| compound | symmetry | system | functional | result |
|---|---|---|---|---|
| β-Ga2O3 | C2/m | Mo on Ga's site, charge +1, spin 1, on the Ga site with 6 O at a mean 2.00 Å, about C1 symmetry | HSE06 | total spin population on the Ga atoms 0.05 electrons; total spin population on the Mo atoms 1.62 electrons; total spin population on the O atoms 0.32 electrons |
| wurtzite GaN | P63mc | Zn on Ga's site next to Zn on Ga's site, charge -1, spin 1/2, about Cs symmetry | HSE06 | total spin population on the Ga atoms -0.01 electrons; total spin population on the N atoms 0.94 electrons; total spin population on the Zn atoms 0.07 electrons |